[TASK] Mg₂NaAlTe₄ (#121): CBM effective mass = 0.66 m_e
[MS-PBEl] Ag2ZnSiSe4 (I-4): CBM effective mass = 0.12 m_e
[DFT (r2SCAN)] HfTi₂Ru₃Fe₃Ge₃ (#44) (remark: doubtful): CBM effective mass = 1.46 m_e
[TASK] ordered Ba₀.₅Sr₀.₅BrI (#74): CBM effective mass = 0.51 m_e